DFT results

reactant complex of the gas-phase reaction NH3 + Si(OH)3(Si(OH)3) → SiH(OH)3 + Si(OH)3(NH2), singlet; second reactant: a molecular model of an oxygen vacancy, which is an Si-Si bond; surface modeled: silica | ωB97X-D3(BJ) | distance between the Si and N atoms that become bonded in the reaction 3.71 Å | Mayer bond order of the Si–N bond formed in the reaction 0.00